DFT results

Crystal & Case & Functional & Remark & Result \\
\hline
amorphous InGaZnO4 generated with a cooling rate of 3 K/ps & Zn atom (neighbours O at 1.95, 1.97 and 2.03 Å; H at 1.61 Å; nearest metal Zn at 2.80 Å; 1.61 Å from the defect) at interstitial H (charge -1; as H on metal; nearest metals Zn at 1.6 Å, Zn at 1.9 Å, In at 2.5 Å, Zn at 2.7 Å and In at 2.8 Å) & HSE06 ΔSCF on r2SCAN geometries & not checked against measurements; a learned potential made the glass; usually not the lowest form at this charge; includes a lasting rearrangement of the glass; without the cell's charged background, about 0.2 eV higher per unit of positive charge & Zn 2p core-level shift (CLS) from the mean Zn binding energy in the pristine film -0.12 eV \\
amorphous Ga-Zn-O with Ga:Zn = 5:1 & O atom (bonded to 3 Ga; to 4 Ga without the defect; 2.40 Å from the defect) at an O vacancy holding two H (charge +2; as one H on metal and a hydroxyl; the missing O was bonded to 2 Ga and 2 Zn; nearest metals Ga at 1.8 Å, Zn at 2.2 Å, Ga at 2.3 Å, Zn at 2.5 Å and Ga at 3.2 Å) & r²SCAN & not checked against measurements; a learned potential made the glass; without the cell's charged background, about 0.2 eV higher per unit of positive charge; with the core hole its sign may differ & initial-state chemical shift of the O 1s binding energy from its mean in the defect-free film 0.17 eV; O 1s BE shift (initial state only, same atom, defective minus pristine) 0.35 eV \\
first transition structure for scission of the Si-O bond of Si(OSiH3)(OH)2-OSiH3, a molecular model of SiO2, by the F⁻ ion in water & 3 further explicit waters, etchant at 1 mol/L, associative path; at this point: Si-F forms & ωB97M-V/SMD//B3LYP-D4 & - & WBI of the Si–O bond to the leaving group 0.68; IAO atomic charge at the Si centre 1.89 e; intrinsic atomic orbital (IAO) charge of the departing oxygen -1.02 e; Wiberg index for the partially formed Si-F bond 0.22 \\
single oxygen vacancy with 2 extra F near the amorphous SiO2/amorphous InGaZnO4 heterointerface (model 2) & depth in a-SiO2 = 5.7 Å, relative to interface 2 & HSE & one site in one model; not checked against measurements & total energy gain from adding 2 free F atoms, charge state 0 throughout 11.67 eV; energy released on binding 2 free F atoms, for EF = E_VBM of amorphous InGaZnO4 6.53 eV; binding energy of 2 F relative to free atoms (positive = bound), with the Fermi level at midgap of amorphous InGaZnO4 9.15 eV; −ΔE for the capture of 2 free F atoms, EF at the CBM of a-InGaZnO4 11.67 eV \\
beta-Si3N4 & arsenic at an interstitial site (As_i) & HSE & - & nearest-neighbour As–N distance, charge state +3 2.35 Å; nearest-neighbour As–N distance, charge state +2 2.45 Å; nearest-neighbour As–N distance, charge state +1 2.50 Å; nearest-neighbour As–N distance, charge state 0 2.14 Å; nearest-neighbour As–N distance, charge state -1 2.14 Å; nearest-neighbour As–Si distance, charge state -3 2.34 Å \\
BaF(H2O)7⁺ (aq) & triangular dodecahedron, spin multiplicity 1 & ωB97M-V/SMD//B3LYP-D4 with 12 explicit outer waters & - & total charge on the outer waters from IAO population analysis 0.29 e \\
β-ZrF4 (100) surface & reaction ZrBr* + F* + SiBr4(g) → ZrBr2* + SiFBr3(g) at a top Zr atom (originally bonded to 6 F), in-plane supercell area: 1.54 nm2 & r2SCAN+rVV10 & not checked against measurements; a state may be metastable & ΔE of ligand uptake -0.20 eV \\
lutetium-doped wurtzite GaN (41.7% of cation sites) & zero pressure, one Ga28Lu20N48 SQS & HSE06 on r2SCAN+rVV10 geometries & this method missed its lab check & calculated band gap Eg (counting any defect levels) 3.20 eV \\